Calculated properties

clean Si(001)-2×1 with one Ge atom just underneath the site, reaction Si2H6(g) → Si2H5* + H* (dissociative adsorption) at the two atoms of one dimer (bare Si and bare Si), 2.36 nm² slab cell
functional: HSE06-D3(BJ)//r²SCAN+rVV10
remark: r2SCAN+rVV10 missed its lab check on barriers
activation energy from the adsorbed state: 0.22 eV
E_TS relative to separated reactants: -0.62 eV
activation energy of the reverse reaction: 2.09 eV
maximum uphill energy along the reaction pathway, from any state to any later one: 0.22 eV

Cu2O(100) with 5.6 bridging OH per 100 Å² (model for the native oxide on copper), bis(ethylcyclopentadienyl)ruthenium adsorbed on a full inhibitor layer of acetylacetone (enol) (bound by Hacac + OH* → C5H7O2* + H2O; 2.8 per nm²), lateral cell area: 1.43 nm²
functional: r²SCAN+rVV10
remark: not checked against measurements
molecular E_ads, negative for exothermic adsorption: -0.64 eV

gas-phase reaction Cu(dmap)2 → CuH(dmap) + CH3N(CH3)CH2C(CH3)O, dmap: 1-dimethylamino-2-propoxide
functional: ωB97M(2)//PBE0-D3(BJ)
remark: the same calculation in ωB97M-V missed its lab check on main-group barriers; the saddle lies below the separated products
activation enthalpy ΔH‡ at 298 K, one step: 150.0 kJ/mol

β-Si3N4(0001) (F: 6.0 nm⁻², NH: 6.0 nm⁻²), etch step (*N)2(*NH)SiF + HF(g) → (*N)2SiF2···*NH2 (HF adding across the Si-N back bond (to *NH)), periodic slab with a lateral area of 1.50 nm²
functional: rev-vdW-DF2//r²SCAN+rVV10
remark: r2SCAN+rVV10 missed its lab check on barriers
activation energy from the adsorbed state: 1.07 eV
TS energy relative to isolated reactants: 0.88 eV
reverse barrier height: 0.65 eV